Computed values

Crystal, Symmetry, Case, Method, Density of states within about 0.4 eV of the Fermi level [states/eV per atom]
GaTi4C3 MAX phase, -, "niobium at the titanium position (3-fold site), doped with 12.5% niobium", LDA, 0.280
Sn3Zr5N, "P63/mcm, No. 193", "neutral zirconium monovacancy (8-fold site), 36-site supercell", HISS, 0.432
Al5Ni2Pt2Ru, "P4mm, No. 99", "tin at the aluminum position (site 2 of 5), doped with 20% tin", SCAN, 0.382
RhTi3, "Cmcm, No. 63", "niobium at the titanium position (site 1 of 2), on 1 of 24 sublattice sites", HSE06, 0.565